Calculated properties

DFT (r2SCAN) gives Li2CdSiSe2S2 [Pmn21] a calculated band gap of 2.85 eV.